{"formula": "Al3Cu2", "sg": "No. 164", "case": "freestanding (10-10) thin film (t = 2.91 nm), 25 atomic planes, both outermost planes Al, [1-210] transport at 300 K", "xc": "RPBE on rescaled r2SCAN geometries", "remark": "not checked against measurements", "Sharvin conductance per unit width with EF shifted by -0.2 eV [G₀/nm]": 21.2, "Sharvin conductance per unit width with EF shifted by -0.1 eV [G₀/nm]": 21.0, "Sharvin conductance per unit width with EF shifted by +0.1 eV [G₀/nm]": 21.6, "Sharvin conductance per unit width with EF shifted by +0.2 eV [G₀/nm]": 21.4}
{"formula": "Al2Pt", "sg": "No. 225", "case": "freestanding (100) thin film (t = 0.49 nm), 3 atomic planes, both outermost planes Al, [001] transport at 300 K", "xc": "PBEsol on rescaled r2SCAN geometries", "remark": "not checked against measurements", "Sharvin conductance per unit width with EF shifted by -0.2 eV [G₀/nm]": 4.85, "Sharvin conductance per unit width with EF shifted by -0.1 eV [G₀/nm]": 4.87, "Sharvin conductance per unit width with EF shifted by +0.1 eV [G₀/nm]": 4.70, "Sharvin conductance per unit width with EF shifted by +0.2 eV [G₀/nm]": 4.81}
{"formula": "HfN", "sg": "No. 225", "case": "freestanding (100) thin film (t = 1.13 nm), 5-layer slab at 300 K, current in the [011] direction", "xc": "PBEsol on rescaled r2SCAN geometries", "remark": "not checked against measurements", "ballistic electrical conductance per unit transverse length [G₀/nm]": 14.1, "ballistic conductance per unit cross-sectional area [×10¹⁵ S/m²]": 0.971, "ballistic conductance per unit area relative to bulk": 0.830, "CRTA conductivity divided by the bulk value at identical τ": 0.711}
{"formula": "TiSi2", "sg": "Cmcm", "case": "free-standing 4.96 nm thick (010) film, 36 atomic layers, both faces Si-terminated and cut 1.99 Å above the next Ti layer, 300 K, current along [001]", "xc": "r2SCAN", "remark": "not checked against measurements", "Sharvin conductance per unit width with EF shifted by -0.2 eV [G₀/nm]": 26.1, "Sharvin conductance per unit width with EF shifted by -0.1 eV [G₀/nm]": 25.9, "Sharvin conductance per unit width with EF shifted by +0.1 eV [G₀/nm]": 25.3, "Sharvin conductance per unit width with EF shifted by +0.2 eV [G₀/nm]": 25.1}
{"formula": "AlSc", "sg": "No. 221", "case": "freestanding (100) thin film (t = 2.87 nm), 17 atomic planes, both outermost planes Al, [011] transport at 300 K", "xc": "r2SCAN", "remark": "not checked against measurements", "Sharvin conductance per unit width with EF shifted by -0.2 eV [G₀/nm]": 15.8, "Sharvin conductance per unit width with EF shifted by -0.1 eV [G₀/nm]": 15.2, "Sharvin conductance per unit width with EF shifted by +0.1 eV [G₀/nm]": 13.8, "Sharvin conductance per unit width with EF shifted by +0.2 eV [G₀/nm]": 13.9}
{"formula": "Nb", "sg": "No. 229", "case": "freestanding (110) thin film (t = 3.99 nm), 17-layer slab at 300 K, current in the [1-1-1] direction", "xc": "PBEsol on rescaled r2SCAN geometries", "remark": "not checked against measurements; a lower magnetic state may have been missed", "ballistic electrical conductance per unit transverse length [G₀/nm]": 78.3, "ballistic conductance per unit cross-sectional area [×10¹⁵ S/m²]": 1.54, "ballistic conductance per unit area relative to bulk": 0.801, "CRTA conductivity divided by the bulk value at identical τ": 0.684}
{"formula": "Co", "sg": "P63/mmc", "case": "free-standing 3.96 nm thick (0001) film, 20 atomic layers, 300 K, current along [11-20]", "xc": "PBEsol", "remark": "not checked against measurements", "Sharvin conductance per unit width with EF shifted by -0.2 eV [G₀/nm]": 54.4, "Sharvin conductance per unit width with EF shifted by -0.1 eV [G₀/nm]": 55.5, "Sharvin conductance per unit width with EF shifted by +0.1 eV [G₀/nm]": 59.1, "Sharvin conductance per unit width with EF shifted by +0.2 eV [G₀/nm]": 61.8}
{"formula": "NTa", "sg": "No. 187", "case": "freestanding (10-10) thin film (t = 3.05 nm), 24 atomic layers thick, inequivalent surfaces, Ta termination on top, current in the [0001] direction at 300 K", "xc": "RPBE on rescaled r2SCAN geometries", "remark": "not checked against measurements", "ballistic electrical conductance per unit transverse length [G₀/nm]": 7.21, "ballistic conductance per unit cross-sectional area [×10¹⁵ S/m²]": 0.181, "ballistic conductance per unit area relative to bulk": 6.48, "CRTA conductivity divided by the bulk value at identical τ": 6.43}
{"formula": "CTa", "sg": "No. 225", "case": "freestanding (111) thin film (t = 0.64 nm), 5 atomic planes, both outermost planes Ta, [10-1] transport at 300 K", "xc": "PBEsol on rescaled r2SCAN geometries", "remark": "not checked against measurements", "ballistic electrical conductance per unit transverse length [G₀/nm]": 7.85, "ballistic conductance per unit cross-sectional area [×10¹⁵ S/m²]": 0.949, "ballistic conductance per unit area relative to bulk": 0.876, "CRTA conductivity divided by the bulk value at identical τ": 0.392}
{"formula": "CoSi", "sg": "No. 198", "case": "freestanding (100) thin film (t = 1.75 nm), 32 atomic planes, top and bottom Co/Si-terminated and truncated 0.87 Å above the next Co/Si plane, ordered O adatoms on the top face at a coverage of 5.2 nm⁻², 300 K, in-plane transport along the less conducting <100> axis", "xc": "PBEsol on rescaled r2SCAN geometries", "remark": "not checked against measurements", "Sharvin conductance per unit width with EF shifted by -0.2 eV [G₀/nm]": 4.93, "Sharvin conductance per unit width with EF shifted by -0.1 eV [G₀/nm]": 3.93, "Sharvin conductance per unit width with EF shifted by +0.1 eV [G₀/nm]": 4.40, "Sharvin conductance per unit width with EF shifted by +0.2 eV [G₀/nm]": 3.55}